{"compound": "chalcopyrite silver aluminum telluride", "method": "r²SCAN", "r2SCAN electronic dielectric constant": 7.60}
{"compound": "AlSiP3", "space_group": "Pnma", "method": "r²SCAN", "r2SCAN electronic dielectric constant": 11.96}
{"compound": "ZrMoO5", "space_group": "C2/c", "method": "r²SCAN", "r2SCAN electronic dielectric constant": 3.56}
{"compound": "AlSiCN", "space_group": "P3m1", "method": "r²SCAN", "r2SCAN electronic dielectric constant": 5.35}
{"compound": "silver gallium telluride (AgGaTe2)", "space_group": "I-42d", "method": "r²SCAN", "r2SCAN electronic dielectric constant": 9.99, "expt.": "electronic permittivity = 11 (along c, 300 K)"}
{"compound": "stibnite-type BiSbSe3", "method": "r²SCAN", "r2SCAN electronic dielectric constant": 15.12}
{"compound": "vanadyl arsenate (VO(AsO4))", "space_group": "P21/c", "method": "r²SCAN", "r2SCAN electronic dielectric constant": 4.19}
{"compound": "GeSeS", "space_group": "P21/c", "method": "r²SCAN", "r2SCAN electronic dielectric constant": 5.71}
{"compound": "InGaAl2O6", "space_group": "C2/c", "method": "r²SCAN", "r2SCAN electronic dielectric constant": 3.36}
{"compound": "BaHfSi3O9", "space_group": "P-6c2", "method": "r²SCAN", "r2SCAN electronic dielectric constant": 2.82}
{"compound": "CaTi(BO3)2", "space_group": "R-3", "method": "r²SCAN", "r2SCAN electronic dielectric constant": 3.81}
{"compound": "K5P3O10", "space_group": "C2/c", "method": "r²SCAN", "r2SCAN electronic dielectric constant": 2.21}
{"compound": "CuMg2InS4", "space_group": "I-42m", "method": "r²SCAN", "r2SCAN electronic dielectric constant": 5.42}
{"compound": "alpha-sodium metavanadate", "space_group": "C2/c", "method": "r²SCAN", "r2SCAN electronic dielectric constant": 3.17}
{"compound": "BaCd2O3", "space_group": "Pmmn", "method": "r²SCAN", "r2SCAN electronic dielectric constant": 4.81}
{"compound": "Cu2CdSiSe3S", "space_group": "Cm", "method": "r²SCAN", "r2SCAN electronic dielectric constant": 7.97}